Relaxed structures from a DFT study of the reaction Zn(C2H5)2(g) → ZnC2H5* + C2H5* (dissociative adsorption; ZnC2H5 goes to the N atom and C2H5 to the Al atom) at two bonded surface atoms (bare Al and bare N) on clean AlN(11-20)

They can include metastable forms, forms that only their symmetry keeps from distorting, and reference structures, such as a clean host or a free molecule. Many lattices were held, and may come from another functional. Learned potentials proposed many of the starting structures, and made any amorphous part.

A slab (40 Al, 4 C, 26 H, 40 N and 1 Zn atoms), relaxed in r2SCAN+rVV10 with the first 32 atoms held:
111
Lattice="10.7519 0 0 0 9.9456 0 0 0 25" pbc="T T F"
H 3.729 1.994 6
H 9.105 1.994 6
H 1.647 4.48 6
H 7.022 4.48 6
H 3.729 6.966 6
H 9.105 6.966 6
H 1.647 9.453 6
H 7.022 9.453 6
H 1.376 2.213 6.469
H 6.752 2.213 6.469
H 4 4.699 6.469
H 9.376 4.699 6.469
H 1.376 7.186 6.469
H 6.752 7.186 6.469
H 4 9.672 6.469
H 9.376 9.672 6.469
Al 0.896 0 7.3
Al 6.272 0 7.3
N 0.896 1.898 7.3
N 6.272 1.898 7.3
Al 4.48 2.486 7.3
Al 9.856 2.486 7.3
N 4.48 4.385 7.3
N 9.856 4.385 7.3
Al 0.896 4.973 7.3
Al 6.272 4.973 7.3
N 0.896 6.871 7.3
N 6.272 6.871 7.3
Al 4.48 7.459 7.3
Al 9.856 7.459 7.3
N 4.48 9.357 7.3
N 9.856 9.357 7.3
Al 3.559 0.02 8.843
Al 8.933 0.019 8.844
Al 1.817 2.508 8.844
Al 7.192 2.511 8.845
Al 3.566 4.994 8.848
Al 8.93 4.992 8.843
Al 1.815 7.48 8.845
Al 7.19 7.476 8.846
N 3.598 1.91 8.861
N 8.974 1.908 8.861
N 1.783 4.396 8.862
N 7.147 4.399 8.872
N 3.598 6.882 8.866
N 8.973 6.881 8.861
N 1.777 9.369 8.862
N 7.153 9.366 8.86
Al 0.879 0.016 10.389
Al 6.264 0.012 10.392
N 0.91 1.917 10.392
N 6.29 1.912 10.39
Al 4.5 2.499 10.384
Al 9.865 2.5 10.392
N 4.474 4.397 10.404
N 9.843 4.4 10.387
Al 0.883 4.99 10.386
Al 6.271 4.991 10.433
N 0.905 6.889 10.392
N 6.283 6.888 10.386
Al 4.495 7.477 10.396
Al 9.858 7.472 10.395
N 4.463 9.378 10.391
N 9.839 9.372 10.392
N 3.584 1.921 11.949
Al 3.565 0.019 11.982
Al 8.941 0 11.992
N 8.967 1.895 11.959
Al 1.803 2.501 11.987
Al 7.189 2.502 11.99
N 1.807 4.398 11.953
N 7.155 4.387 11.983
Al 3.589 4.995 11.965
Al 8.932 4.971 11.984
N 3.577 6.881 11.964
N 8.951 6.872 11.961
Al 7.154 7.446 12.003
Al 1.8 7.472 11.986
N 1.787 9.368 11.955
N 7.165 9.351 11.953
Al 0.735 0.116 13.311
Al 6.113 0.101 13.301
Al 4.642 2.559 13.311
Al 10.017 2.598 13.314
Al 0.722 5.094 13.281
Al 4.629 7.609 13.318
Al 10.003 7.569 13.316
N 0.906 1.884 13.486
N 6.271 1.865 13.462
N 4.47 4.356 13.525
N 9.862 4.363 13.46
N 6.224 6.845 13.464
N 0.895 6.856 13.481
N 9.855 9.338 13.485
N 4.46 9.377 13.481
Al 6.36 5.013 13.611
Zn 3.917 5.421 14.95
H 7.775 3.611 15.245
H 2.936 7.707 15.35
C 7.067 4.437 15.381
H 7.661 5.267 15.789
C 3.38 6.949 16.01
H 5.48 3.111 16.088
H 5.337 7.878 16.293
C 6.028 4.003 16.417
H 5.281 4.792 16.632
H 2.531 6.597 16.61
C 4.476 7.555 16.886
H 6.454 3.761 17.399
H 4.102 8.43 17.427
H 4.847 6.844 17.628

A slab (40 Al, 4 C, 26 H, 40 N and 1 Zn atoms), relaxed in r2SCAN+rVV10 with the first 32 atoms held:
111
Lattice="10.7519 0 0 0 9.9456 0 0 0 25" pbc="T T F"
H 3.729 1.994 6
H 9.105 1.994 6
H 1.647 4.48 6
H 7.022 4.48 6
H 3.729 6.966 6
H 9.105 6.966 6
H 1.647 9.453 6
H 7.022 9.453 6
H 1.376 2.213 6.469
H 6.752 2.213 6.469
H 4 4.699 6.469
H 9.376 4.699 6.469
H 1.376 7.186 6.469
H 6.752 7.186 6.469
H 4 9.672 6.469
H 9.376 9.672 6.469
Al 0.896 0 7.3
Al 6.272 0 7.3
N 0.896 1.898 7.3
N 6.272 1.898 7.3
Al 4.48 2.486 7.3
Al 9.856 2.486 7.3
N 4.48 4.385 7.3
N 9.856 4.385 7.3
Al 0.896 4.973 7.3
Al 6.272 4.973 7.3
N 0.896 6.871 7.3
N 6.272 6.871 7.3
Al 4.48 7.459 7.3
Al 9.856 7.459 7.3
N 4.48 9.357 7.3
N 9.856 9.357 7.3
Al 3.556 0.016 8.842
Al 8.936 0.019 8.844
Al 1.813 2.511 8.845
Al 7.195 2.507 8.841
Al 3.555 5 8.838
Al 8.94 4.995 8.846
Al 1.816 7.476 8.849
Al 7.19 7.481 8.847
N 3.594 1.907 8.857
N 8.973 1.908 8.859
N 1.774 4.4 8.874
N 7.157 4.395 8.859
N 3.604 6.885 8.877
N 8.972 6.882 8.861
N 1.777 9.366 8.859
N 7.154 9.369 8.86
Al 0.884 0.011 10.389
Al 6.259 0.013 10.387
N 0.907 1.914 10.388
N 6.286 1.915 10.388
Al 4.493 2.492 10.377
Al 9.866 2.502 10.388
N 4.479 4.395 10.383
N 9.836 4.399 10.395
Al 0.877 4.987 10.427
Al 6.272 4.999 10.383
N 0.908 6.886 10.392
N 6.285 6.892 10.396
Al 4.491 7.481 10.43
Al 9.863 7.47 10.395
N 4.464 9.379 10.389
N 9.842 9.372 10.389
N 3.58 1.914 11.945
N 8.957 1.898 11.947
Al 3.551 4.988 11.909
N 1.792 9.357 11.949
Al 3.571 0.002 11.987
Al 8.945 0.002 11.987
Al 1.794 2.498 11.985
Al 7.187 2.497 11.98
N 1.788 4.391 11.986
N 7.159 4.39 11.955
Al 8.965 4.984 12.008
N 3.593 6.874 12.003
N 8.947 6.877 11.955
Al 1.799 7.454 11.994
Al 7.163 7.476 12.006
N 7.165 9.372 11.951
Al 0.729 0.093 13.301
Al 6.11 0.128 13.292
Al 4.628 2.574 13.295
Al 10.005 2.6 13.299
Al 6.135 5.116 13.295
Al 10.019 7.559 13.301
N 0.886 1.86 13.469
N 6.272 1.906 13.479
N 4.456 4.379 13.501
N 9.864 4.364 13.487
Al 0.814 5.032 13.519
N 0.895 6.851 13.475
N 6.256 6.871 13.491
Al 4.559 7.562 13.526
N 9.844 9.33 13.48
N 4.484 9.376 13.47
Zn 3.212 5.467 14.645
H 1.211 3.475 15.108
H 4.143 8.177 15.425
C 1.653 4.415 15.476
C 3.845 7.135 15.626
H 2.511 3.979 16.026
H 10.557 5.449 16.004
H 2.845 7.302 16.05
H 5.812 6.433 16.24
C 0.737 5.128 16.477
C 4.812 6.547 16.667
H 1.209 6.022 16.894
H 4.493 5.562 17.029
H 0.464 4.474 17.312
H 4.898 7.19 17.549

A slab (40 Al, 4 C, 26 H, 40 N and 1 Zn atoms), relaxed in r2SCAN+rVV10 with the first 32 atoms held:
111
Lattice="10.7519 0 0 0 9.9456 0 0 0 25" pbc="T T F"
H 3.729 1.994 6
H 9.105 1.994 6
H 1.647 4.48 6
H 7.022 4.48 6
H 3.729 6.966 6
H 9.105 6.966 6
H 1.647 9.453 6
H 7.022 9.453 6
H 1.376 2.213 6.469
H 6.752 2.213 6.469
H 4 4.699 6.469
H 9.376 4.699 6.469
H 1.376 7.186 6.469
H 6.752 7.186 6.469
H 4 9.672 6.469
H 9.376 9.672 6.469
Al 0.896 0 7.3
Al 6.272 0 7.3
N 0.896 1.898 7.3
N 6.272 1.898 7.3
Al 4.48 2.486 7.3
Al 9.856 2.486 7.3
N 4.48 4.385 7.3
N 9.856 4.385 7.3
Al 0.896 4.973 7.3
Al 6.272 4.973 7.3
N 0.896 6.871 7.3
N 6.272 6.871 7.3
Al 4.48 7.459 7.3
Al 9.856 7.459 7.3
N 4.48 9.357 7.3
N 9.856 9.357 7.3
Al 3.557 0.016 8.843
Al 8.936 0.019 8.844
Al 1.814 2.511 8.844
Al 7.194 2.507 8.841
Al 3.555 5 8.836
Al 8.94 4.995 8.846
Al 7.191 7.481 8.847
N 3.595 1.907 8.858
N 8.973 1.907 8.858
N 1.774 4.4 8.874
N 7.158 4.395 8.857
N 3.604 6.886 8.878
N 8.973 6.882 8.861
Al 1.816 7.475 8.85
N 1.777 9.365 8.859
N 7.153 9.369 8.86
Al 0.885 0.009 10.389
Al 6.259 0.014 10.389
N 0.907 1.912 10.386
N 6.284 1.915 10.388
Al 4.492 2.492 10.382
Al 9.864 2.501 10.387
N 4.48 4.395 10.377
N 9.837 4.398 10.395
Al 0.878 4.988 10.424
Al 6.272 5 10.38
N 0.909 6.886 10.396
N 6.286 6.894 10.397
Al 4.492 7.483 10.431
Al 9.865 7.471 10.396
N 4.463 9.381 10.391
N 9.842 9.372 10.389
N 8.952 1.896 11.945
N 7.161 4.392 11.95
Al 3.557 4.989 11.903
Al 3.572 0.004 11.99
N 3.58 1.916 11.955
Al 1.793 2.496 11.982
Al 7.182 2.498 11.982
N 1.792 4.389 11.981
Al 8.964 4.985 12.003
N 3.596 6.876 12.004
N 8.952 6.878 11.957
Al 1.803 7.451 12.001
Al 7.167 7.48 12.007
N 1.793 9.355 11.952
N 7.164 9.375 11.954
Al 8.945 9.945 11.988
Al 0.727 0.097 13.298
Al 6.109 0.134 13.296
Al 4.621 2.582 13.317
Al 9.999 2.599 13.293
Al 6.141 5.123 13.288
Al 10.026 7.549 13.308
N 0.877 1.864 13.461
N 6.269 1.912 13.485
N 4.467 4.391 13.483
N 9.859 4.363 13.485
Al 0.815 5.014 13.508
N 0.904 6.833 13.489
N 6.263 6.877 13.492
Al 4.566 7.564 13.527
N 9.849 9.321 13.479
N 4.484 9.378 13.472
Zn 3.222 5.478 14.621
H 2.633 2.417 15.106
H 0.734 4.009 15.335
H 4.116 8.193 15.422
C 1.762 4.363 15.516
C 3.846 7.144 15.624
C 2.575 3.129 15.94
H 2.843 7.283 16.051
H 5.834 6.493 16.23
H 3.589 3.383 16.27
H 1.62 5.047 16.365
C 4.833 6.583 16.66
H 2.099 2.582 16.761
H 4.541 5.592 17.026
H 4.908 7.232 17.539

A slab (40 Al, 4 C, 26 H, 40 N and 1 Zn atoms), relaxed in r2SCAN+rVV10 with the first 32 atoms held:
111
Lattice="10.7519 0 0 0 9.9456 0 0 0 25" pbc="T T F"
H 3.729 1.994 6
H 9.105 1.994 6
H 1.647 4.48 6
H 7.022 4.48 6
H 3.729 6.966 6
H 9.105 6.966 6
H 1.647 9.453 6
H 7.022 9.453 6
H 1.376 2.213 6.469
H 6.752 2.213 6.469
H 4 4.699 6.469
H 9.376 4.699 6.469
H 1.376 7.186 6.469
H 6.752 7.186 6.469
H 4 9.672 6.469
H 9.376 9.672 6.469
Al 0.896 0 7.3
Al 6.272 0 7.3
N 0.896 1.898 7.3
N 6.272 1.898 7.3
Al 4.48 2.486 7.3
Al 9.856 2.486 7.3
N 4.48 4.385 7.3
N 9.856 4.385 7.3
Al 0.896 4.973 7.3
Al 6.272 4.973 7.3
N 0.896 6.871 7.3
N 6.272 6.871 7.3
Al 4.48 7.459 7.3
Al 9.856 7.459 7.3
N 4.48 9.357 7.3
N 9.856 9.357 7.3
Al 3.556 0.018 8.84
Al 8.935 0.02 8.845
Al 1.813 2.511 8.844
Al 7.195 2.51 8.845
Al 3.558 4.993 8.842
Al 1.812 7.477 8.844
Al 7.193 7.477 8.845
N 3.596 1.907 8.853
N 8.975 1.91 8.864
N 1.774 4.399 8.872
N 7.152 4.398 8.872
Al 8.938 4.993 8.852
N 3.596 6.881 8.859
N 8.973 6.882 8.862
N 1.776 9.368 8.86
N 7.153 9.368 8.861
Al 0.88 0.017 10.388
Al 6.262 0.015 10.391
N 0.909 1.917 10.39
N 6.292 1.918 10.398
Al 4.496 2.501 10.369
Al 9.868 2.506 10.395
N 4.473 4.399 10.388
N 9.839 4.402 10.403
Al 0.881 4.988 10.421
Al 6.272 4.988 10.421
N 0.905 6.887 10.385
N 6.285 6.886 10.392
Al 4.492 7.472 10.383
Al 9.863 7.471 10.395
N 4.467 9.371 10.385
N 9.838 9.374 10.393
N 3.579 1.896 11.921
N 1.786 9.362 11.947
Al 3.56 0.004 11.972
Al 8.945 0.01 11.993
N 8.975 1.907 11.967
Al 1.801 2.502 11.986
Al 7.203 2.501 11.997
N 1.787 4.398 11.987
N 7.175 4.395 12.001
Al 3.559 4.983 11.955
Al 8.972 4.98 12.024
N 3.578 6.876 11.95
N 8.953 6.875 11.96
Al 1.789 7.465 11.982
Al 7.175 7.457 11.992
N 7.165 9.359 11.955
Al 4.655 2.555 13.24
Al 0.735 0.102 13.31
Al 6.12 0.106 13.309
Al 10.033 2.607 13.326
Al 4.639 7.597 13.279
Al 10.008 7.579 13.306
N 4.489 4.335 13.43
Al 6.173 5.065 13.434
N 0.913 1.869 13.483
N 6.285 1.874 13.485
N 9.886 4.374 13.513
Al 0.813 5.073 13.469
N 0.884 6.879 13.463
N 6.249 6.856 13.477
N 9.843 9.348 13.487
N 4.471 9.36 13.472
H 1.998 3.826 14.829
H 2.11 5.669 14.958
H 6.909 4.629 15.221
C 2.2 4.698 15.485
Zn 4.196 4.666 15.456
C 6.12 4.702 16.031
H 6.269 2.566 16.46
H 0.243 4.779 16.484
H 6.384 5.657 16.499
C 1.31 4.69 16.724
C 6.445 3.524 16.958
H 7.487 3.53 17.296
H 1.44 3.766 17.292
H 1.565 5.519 17.388
H 5.81 3.556 17.848

A slab (40 Al, 4 C, 26 H, 40 N and 1 Zn atoms), relaxed in r2SCAN+rVV10 with the first 32 atoms held:
111
Lattice="10.7519 0 0 0 9.9456 0 0 0 25" pbc="T T F"
H 3.729 1.994 6
H 9.105 1.994 6
H 1.647 4.48 6
H 7.022 4.48 6
H 3.729 6.966 6
H 9.105 6.966 6
H 1.647 9.453 6
H 7.022 9.453 6
H 1.376 2.213 6.469
H 6.752 2.213 6.469
H 4 4.699 6.469
H 9.376 4.699 6.469
H 1.376 7.186 6.469
H 6.752 7.186 6.469
H 4 9.672 6.469
H 9.376 9.672 6.469
Al 0.896 0 7.3
Al 6.272 0 7.3
N 0.896 1.898 7.3
N 6.272 1.898 7.3
Al 4.48 2.486 7.3
Al 9.856 2.486 7.3
N 4.48 4.385 7.3
N 9.856 4.385 7.3
Al 0.896 4.973 7.3
Al 6.272 4.973 7.3
N 0.896 6.871 7.3
N 6.272 6.871 7.3
Al 4.48 7.459 7.3
Al 9.856 7.459 7.3
N 4.48 9.357 7.3
N 9.856 9.357 7.3
Al 3.559 0.02 8.843
Al 8.933 0.019 8.844
Al 1.816 2.508 8.844
Al 7.192 2.511 8.845
Al 3.565 4.994 8.848
Al 8.929 4.992 8.843
Al 1.815 7.48 8.845
Al 7.19 7.476 8.846
N 3.598 1.91 8.861
N 8.974 1.908 8.861
N 1.783 4.396 8.862
N 7.146 4.399 8.872
N 3.597 6.882 8.865
N 8.973 6.881 8.861
N 1.777 9.369 8.862
N 7.153 9.366 8.859
Al 0.879 0.016 10.389
Al 6.263 0.012 10.392
N 0.91 1.917 10.392
N 6.289 1.911 10.389
Al 4.5 2.499 10.384
Al 9.865 2.5 10.392
N 4.473 4.397 10.405
N 9.842 4.4 10.387
Al 0.883 4.99 10.386
Al 6.27 4.991 10.433
N 0.905 6.889 10.392
N 6.282 6.888 10.387
Al 4.494 7.477 10.395
Al 9.857 7.472 10.395
N 4.463 9.377 10.392
N 9.839 9.372 10.391
N 3.583 1.921 11.949
Al 3.565 0.019 11.983
Al 8.94 0 11.991
N 8.966 1.895 11.959
Al 1.802 2.501 11.987
Al 7.188 2.502 11.989
N 1.806 4.398 11.954
N 7.154 4.387 11.982
Al 3.588 4.994 11.965
Al 8.931 4.971 11.983
N 3.577 6.881 11.964
N 8.951 6.871 11.961
Al 7.155 7.446 12.003
Al 1.799 7.472 11.986
N 7.165 9.35 11.952
N 1.787 9.368 11.954
Al 0.734 0.116 13.311
Al 6.113 0.099 13.302
Al 4.641 2.56 13.311
Al 10.016 2.598 13.314
Al 0.721 5.094 13.281
Al 4.633 7.608 13.311
Al 10.002 7.568 13.317
N 0.905 1.884 13.486
N 6.269 1.863 13.46
N 4.469 4.358 13.527
N 9.862 4.363 13.46
N 6.226 6.844 13.467
N 0.893 6.855 13.48
N 9.855 9.338 13.483
N 4.46 9.375 13.483
Al 6.36 5.012 13.613
Zn 3.893 5.398 14.962
H 7.754 3.56 15.216
C 7.082 4.412 15.368
H 2.866 7.636 15.418
H 7.713 5.218 15.768
H 5.451 3.149 16.095
C 3.295 6.863 16.07
C 6.044 4.016 16.419
H 5.217 7.828 16.454
H 2.432 6.476 16.627
H 5.34 4.835 16.652
C 4.349 7.454 17.006
H 6.477 3.745 17.391
H 3.935 8.291 17.578
H 4.717 6.719 17.726

A slab (40 Al, 4 C, 26 H, 40 N and 1 Zn atoms), relaxed in r2SCAN+rVV10 with the first 32 atoms held:
111
Lattice="10.7519 0 0 0 9.9456 0 0 0 25" pbc="T T F"
H 3.729 1.994 6
H 9.105 1.994 6
H 1.647 4.48 6
H 7.022 4.48 6
H 3.729 6.966 6
H 9.105 6.966 6
H 1.647 9.453 6
H 7.022 9.453 6
H 1.376 2.213 6.469
H 6.752 2.213 6.469
H 4 4.699 6.469
H 9.376 4.699 6.469
H 1.376 7.186 6.469
H 6.752 7.186 6.469
H 4 9.672 6.469
H 9.376 9.672 6.469
Al 0.896 0 7.3
Al 6.272 0 7.3
N 0.896 1.898 7.3
N 6.272 1.898 7.3
Al 4.48 2.486 7.3
Al 9.856 2.486 7.3
N 4.48 4.385 7.3
N 9.856 4.385 7.3
Al 0.896 4.973 7.3
Al 6.272 4.973 7.3
N 0.896 6.871 7.3
N 6.272 6.871 7.3
Al 4.48 7.459 7.3
Al 9.856 7.459 7.3
N 4.48 9.357 7.3
N 9.856 9.357 7.3
Al 3.559 0.02 8.842
Al 8.933 0.019 8.844
Al 1.816 2.508 8.844
Al 7.192 2.511 8.845
Al 3.565 4.994 8.847
Al 8.929 4.992 8.843
Al 1.815 7.48 8.845
Al 7.19 7.476 8.846
N 3.598 1.91 8.861
N 8.974 1.908 8.861
N 1.782 4.396 8.862
N 7.147 4.399 8.872
N 3.598 6.882 8.866
N 8.973 6.881 8.861
N 1.777 9.369 8.862
N 7.153 9.366 8.859
Al 0.879 0.016 10.389
Al 6.264 0.012 10.391
N 0.91 1.917 10.392
N 6.29 1.912 10.39
Al 4.5 2.499 10.384
Al 9.865 2.5 10.392
N 4.474 4.397 10.404
N 9.842 4.4 10.387
Al 0.882 4.99 10.386
Al 6.27 4.991 10.434
N 0.905 6.889 10.392
N 6.283 6.888 10.386
Al 4.495 7.477 10.395
Al 9.858 7.472 10.395
N 4.463 9.377 10.391
N 9.839 9.372 10.391
N 3.584 1.92 11.949
Al 3.565 0.018 11.982
Al 8.94 0 11.991
N 8.966 1.895 11.959
Al 1.803 2.501 11.987
Al 7.189 2.502 11.99
N 1.805 4.397 11.953
N 7.154 4.387 11.985
Al 3.587 4.994 11.963
Al 8.931 4.971 11.984
N 3.577 6.881 11.964
N 8.951 6.871 11.961
Al 7.155 7.446 12.002
Al 1.799 7.472 11.986
N 1.787 9.368 11.954
N 7.165 9.351 11.952
Al 0.735 0.115 13.312
Al 6.113 0.1 13.302
Al 4.641 2.558 13.311
Al 10.017 2.597 13.313
Al 0.721 5.093 13.281
Al 4.63 7.607 13.316
Al 10.003 7.568 13.317
N 0.906 1.884 13.486
N 6.27 1.865 13.462
N 4.467 4.355 13.522
N 9.861 4.362 13.46
N 6.225 6.845 13.464
N 0.894 6.855 13.481
N 9.855 9.338 13.483
N 4.46 9.376 13.48
Al 6.357 5.013 13.615
Zn 3.909 5.412 14.95
H 7.798 3.647 15.257
C 7.054 4.44 15.391
H 2.944 7.696 15.393
H 7.607 5.29 15.816
C 3.391 6.926 16.037
H 5.518 3.04 16.068
H 5.353 7.85 16.297
C 6.022 3.953 16.411
H 5.236 4.703 16.624
H 2.551 6.569 16.647
C 4.507 7.51 16.902
H 6.448 3.723 17.396
H 4.146 8.37 17.476
H 4.898 6.78 17.616
